DFT results

- [VO(NH₃)(H₂O)₄]²⁺ in aqueous solution, octahedral, S = 1/2: B3LYP-D4/C-PCM with 12 explicit outer waters average V–N distance for coordinated ammonia 2.121 Å, ⟨r(V–O_oxo)⟩ 1.587 Å, d_avg(V–OH₂) 2.097 Å, count of donated hydrogen bonds to outer-sphere water 9, total number of HBs accepted from the outer solvating waters 2